Calculated properties

Task: estimate the rev-vdW-DF2 result for F diffusion away from the bulk at the Si-terminated IrSi(011) surface (axes b < a < c, 1.3 F atoms/nm², from its most stable site up to 2.15 Å deep to that on the surface) (remark: not checked against measurements; a host atom moved far off its site; the saddle leads to a state with a displaced host atom).
Answer: overall activation barrier Ea (not ZPE-corrected) 1.47 eV, ZPE correction to the activation energy -0.01 eV and rate prefactor ν at 300 °C 3.6e+12 s⁻¹

Q: What does PBEsol on HSE06 geometries give for Y on C's site in C (Fd-3m) (charge +2, spin 3/2, about C3v symmetry) (remark: the ground state is unsure)?
A: The total spin population on the C atoms is 2.71 electrons and the total spin population on the Y atoms is 0.28 electrons.

Q: What does DFT (r2SCAN) give for a Ga atom (with a share of the trapped electrons; neighbours O at 1.86, 1.90 and 1.94 Å; nearest metal Ga at 2.48 Å; 3.92 Å from the defect) at interstitial H (charge -1; as a hydroxyl; nearest metals Ga at 2.4 Å, Ga at 2.5 Å, Ga at 2.5 Å, Ga at 2.7 Å and Ga at 2.9 Å) in a-GaZnO (Ga:Zn = 5:1) (remark: not checked against measurements; a learned potential made the glass; metals trap two of the electrons; includes a lasting rearrangement of the glass; without the cell's charged background, about 0.2 eV higher per unit of positive charge; with the core hole its sign may differ)?
A: The initial-state ΔBE(Ga 1s) vs. the Ga mean in the defect-free film is 0.14 eV and the Ga 1s binding energy shift in the initial-state approximation, relative to the same atom without the defect is 0.29 eV.

Q: What does DFT (PBEsol) give for the band of the symmetric Hf-N stretch of N bonded to two C and Hf (mixed with the rock of CH3 bonded to N; symmetric N-C stretch of CH3 bonded to N; one mode per cell) at the reacting site after the step Hf(NMe2)4 → Hf(NMe2)3* + NMe2* on bare Ge(100), with buckled dimers (p(2×2)) (1.3 nm² cell) (remark: another conformer than in r2SCAN+rVV10; the product may have lower forms)?
A: The harmonic frequency is 535 1/cm.

Q: What does optB88-vdW//rev-vdW-DF2 give for the CH2OH/Ir(100) adsorption system (remark: the same calculation in rev-vdW-DF2 missed its lab check; some starts fell apart, so it may be short-lived)?
A: The formation energy referenced to gas-phase CH4, H2O and H2 is 0.56 eV.

Task: estimate the RPBE//r2SCAN+rVV10 result for the reaction Al* + 3 F* + 2 CF3COOH(g) → Al vacancy + AlF(CF3COO)2(g) + 2 HF(g) at a top Al atom (originally bonded to 6 F) on α-AlF3(01-12) at its sixfold site (1.92 nm² cell) (remark: r2SCAN+rVV10 missed its lab check on which materials etch).
Answer: net reaction energy per atom removed 3.54 eV

Task: estimate the r2SCAN+rVV10 result for the band of the Mo-F stretch of F bonded to Mo and W (mixed with the W-F stretch of F bonded to Mo and W; 2 modes per cell) at the reacting site after the step MoF6 → MoF5* + F* on bare W(110) (1.1 nm² cell) (remark: the product may have lower forms).
Answer: average bond length for the stretching mode 2.050 Å, longitudinal interatomic force constant (Cartesian IFC) of the bond 9.2 eV/Å² and portion of the band attributable to the stated motion 51 %

Q: What does DFT (r2SCAN) give for an O atom (bonded to 1 In, 1 Ga and 1 Zn; 3.21 Å from the defect) at an O vacancy holding two H (charge +2; as one H on metal and a hydroxyl; the missing O was bonded to 2 In and 2 Ga; nearest metals Ga at 1.7 Å, In at 2.3 Å, In at 2.4 Å, Ga at 2.6 Å and In at 3.5 Å) in a-InGaZnO (In:Ga:Zn = 3:2:1) (remark: not checked against measurements; a learned potential made the glass; without the cell's charged background, about 0.2 eV higher per unit of positive charge; with the core hole its sign may differ)?
A: The initial-state ΔBE(O 1s) vs. the O mean in the defect-free film is 0.01 eV and the O 1s binding energy shift in the initial-state approximation, relative to the same atom without the defect is 0.21 eV.

Task: estimate the DFT (r2SCAN) result for model 2 of the a-HfO2/a-SiO2 interface with a nearby oxygen vacancy (1.0 Å into the amorphous HfO2 from interface 1, total charge 0, reaction: the O vacancy + H2 → 2 H on its cations) (remark: one path at one site in one model; the H2 is bound to the site; the start is hardly a minimum; not checked against measurements).
Answer: activation barrier in the forward direction 0.02 eV and energy of reaction (final minus initial state) -1.28 eV

Q: What does r2SCAN on r2SCAN+rVV10 geometries give for a vacancy of O at the 180° domain wall on (010) in polar orthorhombic (Pca21) HfO2 (with the tetragonal pattern kept and the polar layers in register, at -1% biaxial strain across the polar axis, charge 0, defect at (0.25, 0.25, 0.25) of the non-polar parent's cell, 4-fold O site, one defect per 53 Å² of wall, wall moving with oxygen staying in its cation tetrahedron) (remark: not checked against measurements)?
A: The Eb (wall step through the defect, easier direction) is 0.186 eV, the energy barrier for the DW to step through the point defect, hard direction of motion is 0.286 eV, the overall energy barrier for the domain wall to pass the defect, easier direction is 0.302 eV, the overall energy barrier for the domain wall to pass the defect, harder direction is 0.302 eV and the pristine-wall migration barrier for the same area of wall is 0.235 eV.

Q: What does hybrid DFT (HSE06) give for a substitutional N impurity at the O site (N_{O}) in anatase (TiO2) (net spin 1 μB at charge +2 and 0 μB at charge +1, in a metastable form at charge +1) (remark: one charge is never the lowest (negative U); it has rearranged away from the named sites; a lower electronic state was found; one vibration describes it poorly; such values missed their lab check)?
A: The Huang–Rhys factor for lattice relaxation after the charge-state change +1 → +2, evaluated in charge state +2 is 53, the effective phonon energy ħΩ in charge state +2, along the +2/+1 configuration coordinate is 22 meV, the Huang–Rhys factor for lattice relaxation after the charge-state change +2 → +1, evaluated in charge state +1 is 31 and the effective phonon energy ħΩ in charge state +1, along the +2/+1 configuration coordinate is 36 meV.

Task: estimate the HISS result for a substitutional F impurity at the O site (F_{O}) in wurtzite BeO (P63mc, No. 186) (net spin 1 μB at charge -2 and 0 μB at charge -3, in a metastable form at charge -2) (remark: it has rearranged away from the named sites; one charge is never the lowest (negative U); such values missed their lab check).
Answer: lattice relaxation energy in charge state -2, starting from the relaxed structure of charge state -3 2.41 eV and lattice relaxation energy in charge state -3, starting from the relaxed structure of charge state -2 2.22 eV

Q: What does DFT (PBEsol) give for polar orthorhombic (Pca21) HfO2 with Al on 6.25% of the cation sites and V on 6.25% of the cation sites (stress-free, one quasi-random Hf28Al2V2O64 cell, uniform polarization reversal with the polar and spacer layers swapping roles) (remark: not checked against measurements)?
A: The ΔEsw (switching barrier) is 21.5 meV per formula unit, the energy of the switched state referenced to the as-built state, dopants staying on the same sites is -8.3 meV per formula unit and the spontaneous polarization Ps (half the switched charge along c) is 38.1 μC/cm².

Q: What does ωB97M-V/C-PCM//B3LYP-D4 give for Zr–O bond cleavage in ZrF3-OZr(OH)3 (a cluster model of ZrO2) by H2O2 in aqueous solution with the reagent's O–O bond left intact (3 further explicit waters, etchant at 1 mol/L, a path on which the metal first binds the new group) (remark: this method missed its lab check; in ωB97M-V/SMD it lies below a neighboring minimum, so is no barrier from that side; includes the metal's uptake of water; the metal may hold too few waters; forms with a further bridge, which can be much lower, were left out)?
A: The ΔG‡ for H transfer via TS3 measured from the separated reactants at 25 °C is -155.1 kJ/mol.

Q: What does DFT (r2SCAN) give for an O atom (bonded to 1 In, 1 Ga and 1 Zn; 3.00 Å from the defect) at an O vacancy holding one H (charge +1; as H on metal; the missing O was bonded to 1 In, 1 Ga and 2 Zn; nearest metals Ga at 1.8 Å, Zn at 2.0 Å, In at 2.5 Å, Zn at 2.6 Å and Ga at 3.2 Å) in amorphous In-Ga-Zn oxide (In:Ga:Zn = 1:1:4) (remark: such values missed their lab check; a learned potential made the glass; the sign means little, as η is near 1)?
A: The C_Q(¹⁷O) is 4.57 MHz and the ηQ is 0.92.

Q: What does DFT (r2SCAN) give for the Sc–Li complex (Sc_{Al}–Li_{Al}) in wurtzite AlN (charge -2) (remark: such values missed their lab check)?
A: The N 1s XPS binding energy shift from the pristine host (initial-state approximation, one atom 1.3 Å away from the defect center) is -2.08 eV, the N 1s XPS binding energy shift from the pristine host (initial-state approximation, one atom 2.0 Å away from the defect center) is -1.64 eV, the ΔEB(N 1s) relative to the perfect crystal (initial state, mean of 2 atoms 2.7 Å from the defect centre) is -1.23 eV, the N 1s XPS binding energy shift from the pristine host (initial-state approximation, one atom 3.0 Å away from the defect center) is -2.08 eV, the N 1s XPS binding energy shift from the pristine host (initial-state approximation, one atom 3.1 Å away from the defect center) is -2.06 eV and the N 1s XPS binding energy shift from the pristine host (initial-state approximation, one atom 3.4 Å away from the defect center) is -0.99 eV.

Q: What does transition-state theory on HSE06-D3(BJ)//r2SCAN+rVV10 with a ωB97M-V cluster correction give for the etch step (*N)Si(OH)3 + H2O(g) → *NH + Si(OH)4(g) (H2O breaking the last Si-N back bond; once the site has reacted with 2 H2O) on (0001) surface of β-Si3N4 terminated by OH (6.0 nm⁻²) and NH (6.0 nm⁻²) (1.50 nm² cell) (remark: r2SCAN+rVV10 missed its lab check on barriers; the reference surface relaxed to a lower form; the surface is metastable, as it has a lower form)?
A: The log10 reaction rate (s⁻¹ per free site, from gas, 1 Torr, 25 °C) is -22.0, the log10 reaction rate (s⁻¹ per free site, from gas, 1 Torr, 250 °C) is -12.0, the log10 reaction rate (s⁻¹ per free site, from gas, 1 Torr, 600 °C) is -6.5, the log10 of the rate constant in s⁻¹ for reaction from the adsorbed state at 25 °C is -20.4, the log10 of the rate constant in s⁻¹ for reaction from the adsorbed state at 250 °C is -6.4 and the log10 of the rate constant in s⁻¹ for reaction from the adsorbed state at 600 °C is 1.1.

Q: What does DFT (r2SCAN) give for Br trapped at a vacancy of Al in Ru2Al3 (I4/mmm, No. 139) (the lowest of the inequivalent Al sites, Br next to 5 Ru and 5 Al)?
A: The minimum Br-Ru distance is 2.43 Å, the minimum Br-Al distance is 2.82 Å and the off-centre distance of bromine from the closest ideal aluminum site (vacated) is 0.09 Å.

Q: What does harmonic transition-state theory on r2SCAN+rVV10//rev-vdW-DF2 give for the reaction Ru(cymene)(chd)* → Ru(cyclo[C(CH(CH2)(CH3))CHCHC(CH3)CHCH])(chd)* + H* on Ru(10-15) precovered with 5.9 O per nm² (1.69 nm² cell, chd: 1,3-cyclohexadiene, cymene: p-cymene) (remark: the same calculation in rev-vdW-DF2 missed its lab check on clean surfaces' barriers; the layer rearranges into a higher form than its reference, and a lower one may exist; the search may have missed a lower arrangement of the layer; may be too fast, as any rise to the separated fragments isn't counted)?
A: The log10(sr) at 300 °C, with sr the reactive sticking coefficient without blocking by the layer is 0.0.

Q: What does r2SCAN with a full core hole give for an O atom (neighbours Zn at 1.97 Å (which has 4 O), In at 2.10 Å (6 O), In at 2.11 Å (6 O), In at 2.39 Å (6 O)) in a-InGaZnO (In:Ga:Zn = 4:1:1) (defect-free, quenched sample 7, rearranged to a lower form, 1 eV broadening, energy scale calibrated to ZnO's measured peak) (remark: such values missed their lab check; a learned potential made the glass)?
A: The O K-edge absorption onset at a cross section of 0.25 Mb is 531.49 eV, the O K-edge XAS centroid (528–548 eV) is 538.64 eV, the O K-edge XAS peak position (1st of 2 peaks) is 532.7 eV and the O K-edge photoabsorption peak location (no. 2 of 2) is 539.9 eV.

Task: estimate the RPBE//rev-vdW-DF2 result for Al(hfac)Cl2 adsorbed on Al/Cu-terminated η2-CuAl(001) (axes b < c < a) (hfac: hexafluoroacetylacetonate) (remark: the same calculation in rev-vdW-DF2 missed its lab check).
Answer: adsorbate binding energy (negative = attractive) -1.10 eV and formation energy referenced to solid Al and gaseous HCl, H2O, CH4, HF and H2 6.60 eV

Task: estimate the DFT (r2SCAN) result for Ta solute diffusion along the fcc-Rh Σ7 (321)/[-111] symmetric tilt GB (remark: this method missed its lab check).
Answer: activation energy for diffusion along [-111] (including any defect formation energy) 1.96 eV, activation energy for diffusion along [1-45] (including any defect formation energy) 2.09 eV, minimum activation energy over directions, referenced to bulk diffusion -1.75 eV and activation energy in the easiest direction minus the bulk value, plus the segregation energy -1.81 eV

Task: estimate the LAK on r2SCAN geometries result for a Zn atom (bonded to 5 O; 3.44 Å from the defect) at an O vacancy with one H 3.8 Å away (charge -1; as H on metal; the missing O was bonded to 3 In and 1 Zn; the metals nearest to the vacant site are Zn at 1.8 Å, In at 1.8 Å, In at 2.2 Å, Zn at 2.9 Å and In at 3.2 Å) in amorphous In-Zn oxide (In:Zn = 2:1) (remark: such values missed their lab check; a learned potential made the glass; it may ionize in a larger cell; metals trap two of the electrons, and in HSE06 such forms are almost never as stable as charge +1).
Answer: C_Q(⁶⁷Zn) 14.7 MHz

Task: estimate the r2SCAN+rVV10 result for the etch step *Zn + *OH + HF(g) + NH3(g) → *Zn-F + H2O(g) + NH3(g) (HF turning OH into H2O, with NH3 as the proton's relay) on wurtzite-phase ZnO(0001) with a bridging OH density of 5.6 nm⁻² (1.08 nm² cell) (remark: the polar slab has an unscreened field; the saddle covers only a later part of the step).
Answer: theoretical Eg of the thin slab at the TS, surface states included 1.59 eV

Task: estimate the BEEF-vdW on rev-vdW-DF2 geometries result for an ordered monolayer of the alkyne C12H5F17 (R-C≡CH → RCC* + ½ H2, R = 1H,1H,2H,2H-perfluorodecyl) on (100) face of bare copper (3.16 molecules per nm², 1 per cell) (remark: not checked against measurements).
Answer: energy of reaction per attached molecule starting from the unfunctionalised substrate and the gas (negative if downhill) -1.38 eV and substrate work function before coating 4.73 eV

Task: estimate the r2SCAN-D4/SMD//B3LYP-D4 result for the aqueous cleavage of the Ge-Ge bond of GeH3-GeH3 (a cluster model of germanium) by F⁻ with NH4⁺ (3 further explicit waters, etchant at 1 mol/L, its parts already together, direct path with no adduct) (remark: this method missed its lab check; ωB97M-V's barriers for Ge and SiGe are far above those from measured etch rates).
Answer: ΔG‡ at 25 °C (maximum rise in G from the reactants or any prior minimum) 143.6 kJ/mol and per-bond log10 TST rate (rate in s⁻¹) for 1 M preassociated etchant at T = 25 °C -12.4

Task: estimate the DFT (LDA) result for monoclinic (P21/c) Hf0.5Zr0.5O2 with Sr on 3.12% of the cation sites and W on 3.12% of the cation sites (stress-free, one quasi-random Hf15Zr15SrWO64 cell).
Answer: average low-frequency dielectric constant at constant strain 19.2, minimum principal static dielectric constant (clamped, constant strain) 15.6, intermediate principal static dielectric constant at constant strain 20.1 and largest principal low-frequency dielectric constant, clamped (fixed strain) 22.0

Task: estimate the B3LYP-D4/C-PCM result for the second transition state in the aqueous cleavage of the Si-Si bond of SiH2(SiH3)-SiH3 (a cluster model of silicon) by OH⁻ (6 further explicit waters, etchant at 1 mol/L, associative path; at this point: Si-Si breaks).
Answer: Si–Si distance to the leaving group 2.887 Å and imaginary frequency magnitude 62 1/cm

Q: What does RPBE-D3//r2SCAN+rVV10 give for RuCp2 adsorbed on fluorinated bixbyite In2O3(111), with 10.1 F per nm² (coverage 0.56 per nm², intact) (remark: not checked against measurements; the gap nearly closes, so it's sensitive to the cell and method; one of several forms of this termination)?
A: The electronic adsorption energy ΔE_ads, exothermic negative is -0.64 eV.

Q: What does r2SCAN+rVV10 give for the surface formed by adsorbing HCl on bare Cu2O(111) at an areal density of 0.8 nm⁻² (1.24 nm² cell) (remark: a rebuilt layer, which a real surface needn't reach; its electronic state is in doubt)?
A: The Q_Bader (mean, before modification) of surface O that ends up bonded to 1 added H is -1.08 e, the average Bader charge on surface O atoms with 1 added H, after surface modification is -1.14 e, the mean O–Cu back-bond length before modification, for back bonds that stay intact, surface O bonded to 1 of the added H is 1.796 Å and the mean O–Cu back-bond length after modification, intact back bonds of surface O bonded to 1 added H is 1.906 Å.

Q: What does PBEsol on r2SCAN geometries give for Ge migration by the interstitial mechanism in Mo2N (I41/amd) (remark: not checked against measurements; the host's order may not be its lowest; the perfect host can distort, which makes this less sure; a lower, disordered structure isn't counted)?
A: The activation energy for migration within the (001) plane is 2.26 eV, the 3D migration barrier is 2.75 eV and the formation energy of the highest transition state for Ge migration, referenced to bulk Ge is 6.13 eV.

Q: What does ωB97X-D3(BJ) give for the homogeneous gas-phase protolytic reaction between Rh(CH2CHCH2)(CO)2 and HBr producing RhBr(CO)2 and CH3CHCH2?
A: The ΔS of reaction at 1 bar and 298 K is 44.1 J/(mol K) and the ΔZPE of reaction is 9.5 kJ/mol.